First-principles data

HSE06 on r2SCAN+rVV10 geometries predicts that non-polar orthorhombic (Pbcn) HfO2 with S on 6.25% of the anion sites (fully relaxed Hf32O60S4 supercell) (remark: not checked against measurements) has a highest occupied energy level vs. that of the polar Pca2_1 polymorph, aligned on the anions of -0.47 eV and a ΔE_CBM vs polar Pca21 phase (anion alignment) of 0.23 eV.
HSE06 on r2SCAN+rVV10 geometries predicts that orthorhombic antipolar ZrO2 (space group No. 61, Pbca) containing gallium on 9.38% and vanadium on 9.38% of its cation sites (fully relaxed, single Zr26Ga3V3O64 SQS) (remark: not checked against measurements; the polar phase is strongly distorted) has a highest occupied energy level vs. that of the polar Pca2_1 polymorph, aligned on the anions of 0.13 eV and a ΔE_CBM vs polar Pca21 phase (anion alignment) of 0.00 eV.
HSE06 on r2SCAN+rVV10 geometries gives the tetragonal phase of Hf0.5Zr0.5O2 (space group P42/nmc) with N and F substituted on 1.56% and 1.56% of the anion sites, respectively (fully relaxed, single Hf16Zr16O62NF SQS) (remark: not checked against measurements) a highest occupied energy level vs. that of the polar Pca2_1 polymorph, aligned on the anions of 0.02 eV and a ΔE_CBM vs polar Pca21 phase (anion alignment) of 0.07 eV.